(001) monoclinic MgZn7O8 surface (No. 8), outermost layer MgZnO2, subsurface Zn2O2, from the bulk band edges | HSE06 | valence band maximum below the vacuum level: 6.5 eV
monoclinic gallium telluride, Se atom occupying a Te lattice site, 4i site at (0.34, 0, 0.32), under the growth conditions most favorable for the defect | r2SCAN+rVV10 with HSE06 band edges | defect formation energy with EF halfway between the VBM and CBM: 0.09 eV
orthorhombic LaGaOS2 (No. 57), N atom occupying an O lattice site | r2SCAN with HSE06 band edges (remark: further charges may be stable) | full width at half maximum of the emission band at 300 K for electron capture at charge 0: 0.53 eV
ScxY1−xAlO3 (x = 0.875) (No. 62), disordered solid solution | HSE06 | calculated bandgap: 6.6 eV
(010) triclinic Bi2O(SO4)2 surface (No. 2), outermost layer O, subsurface half a plane of O, half a plane of O and Bi, from the bulk band edges | r2SCAN | valence band maximum below the vacuum level: 8.4 eV
(010) monoclinic Sr2Sb2O2S3 surface (No. 12), outermost layer Sr2Sb2O2S3, subsurface Sr2Sb2O2S3 | r2SCAN | surface energy σ: 0.7 J m⁻²
hexagonal YPtP (No. 187) | r2SCAN | Fermi-level DOS including spin-orbit effects: 0.36 per eV per atom | E_coh (SOC): 5.71 eV per atom
SnTa2O6 (C2/c), interstitial Ta, in the growth that favours it most | r2SCAN with HSE06 band edges (remark: further charges may be stable) | defect formation energy with EF halfway between the VBM and CBM: 3.59 eV
monoclinic Cu3In2GaSe6 (No. 5), Ni atom occupying a Cu lattice site, Wyck. 4c, x/a = 0.17, y/b = 0.5, z/c = 0.33 | r2SCAN with HSE06 band edges | zero-phonon line energy E_ZPL for capture of a hole by the defect with charge 0: 0.66 eV | lattice relaxation energy for hole capture by the 0 charge state: 0.08 eV | photoluminescence peak energy for radiative recombination of a valence-band hole with the defect in charge state 0: 0.58 eV | spectral width of the emission at T = 300 K (h⁺ capture, initial q = 0): 0.15 eV
21R-silicon carbide, P atom occupying a C lattice site, Wyckoff position 3a at (0, 0, 0.13), chemical potentials most favourable to the defect | r2SCAN with HSE06 band edges | defect formation energy with EF halfway between the VBM and CBM: 1.41 eV
(0001) hexagonal tungsten diselenide surface (No. 186), outermost layer Se, subsurface W, Se and Se, from the bulk band edges | HSE06 | valence band maximum below the vacuum level: 5.3 eV [expt.: WSe2 (P63/mmc): ionisation energy = 5.3 eV ((0001) face, photoemission)]
hexagonal Laves phase NbFe2, neutral Fe monovacancy, 2a position, fractional coordinates 0, 0, 0, iron-rich environment | r2SCAN | unrelaxed defect formation energy: 2.51 eV | total moment difference (final − initial): -3.1 μB
Sc4Zn2InGa (R-3m), (11-20) surface, ending in Sc4Zn2InGa over Sc4Zn2InGa | r2SCAN | electron work function: 4.0 eV
monoclinic indium niobate, Nb-on-In antisite | HSE06 | (+2/+1) double donor level above the valence band: 3.58 eV | (+2/+1) double donor level below the conduction band: 1.30 eV | (+1/0) donor level above the valence band: 4.15 eV | (+1/0) donor level below the conduction band: 0.73 eV | (0/−1) acceptor level above the valence band: 4.65 eV | (0/−1) acceptor level below the conduction band: 0.22 eV
Li4CaB10O16(OH)4 (Pnc2), H vacancy, site 4c at 0.32 0.12 0.36 | r2SCAN with HSE06 band edges (remark: further charges may be stable) | (0/−1) acceptor level above the valence band: 2.08 eV | (0/−1) acceptor level below the conduction band: 4.77 eV
Fe3B0.25C0.75 (No. 62), disordered solid solution | r2SCAN | mean separation between nearest-neighbor iron and boron atoms: 2.14 Å | mean separation between nearest-neighbor iron and carbon atoms: 2.10 Å
monoclinic C12H13CdNO6S2 (No. 4) | r2SCAN+rVV10 | exfoliation energy per unit area: 12.1 meV/Å² | E_exf: 9 meV atom⁻¹ | monolayer ionization potential: 6.17 eV | depth of the monolayer conduction band minimum below the vacuum level: 1.90 eV
m-hafnium oxide, W atom occupying a Hf lattice site complexed with a Zr atom occupying a Hf lattice site | PBE0 | pair binding energy for W_Hf^{+2} + Zr_Hf^{0} -> (W_Hf-Zr_Hf)^{+2} (energy cost of separating the pair): 0.02 eV | pair binding energy for W_Hf^{+1} + Zr_Hf^{0} -> (W_Hf-Zr_Hf)^{+1} (energy cost of separating the pair): 0.01 eV | pair binding energy for W_Hf^{0} + Zr_Hf^{0} -> (W_Hf-Zr_Hf)^{0} (energy cost of separating the pair): 0.01 eV | pair binding energy for W_Hf^{-1} + Zr_Hf^{0} -> (W_Hf-Zr_Hf)^{-1} (energy cost of separating the pair): -0.29 eV
(11-1) monoclinic barium thiocyanate surface (No. 15), outermost layer S, subsurface C | r2SCAN | perpendicular relaxation of the outermost sulfur atoms away from the slab's central plane: 0.11 Å
(101) tetragonal Co2Ni3Cu surface (No. 123), outermost layer CoNi, subsurface NiCu | r2SCAN | perpendicular relaxation of the outermost nickel atoms away from the slab's central plane: -0.11 Å | perpendicular relaxation of the outermost cobalt atoms away from the slab's central plane: -0.15 Å
(100) Heusler Co2NbAl surface, outermost layer half a plane of Co, subsurface NbAl | r2SCAN | surface energy σ: 3.1 J m⁻²
C14H15O22S4Sc3 (P-1) | r2SCAN+rVV10 | depth of the monolayer conduction band minimum below the vacuum level: 4.23 eV | monolayer thickness excluding van der Waals radii: 8.50 Å | bulk interlayer spacing: 6.98 Å | minimum interatomic separation between neighbouring layers: 1.69 Å
(113) orthorhombic Ti3Ta3Si4 surface (No. 38), outermost layer Ti, subsurface 2 Si | r2SCAN | electron work function: 4.4 eV
hexagonal Co2Ta9S6 (No. 189), Ga in dilute solid solution | r2SCAN (remark: it replaces Co; with a chemical potential of -0.43 eV for the replaced atom) | solution energy referenced to the solute's elemental chemical potential: -0.31 eV